Simulation summary

Crystal, Symmetry, System, Functional, Remark, Result
Pd₃Ni, I4/mmm, "(100) slab, 5.7 Å film", HSE06 hybrid DFT, "doubtful: the cells may be in different spin or electronic states, so their differences needn't come from the stated change", net magnetic moment μ 0.53 Bohr magnetons per atom
Zr₂Sn, P6₃/mmc, -, DFT (PBEsol), -, bulk elastic modulus 117 GPa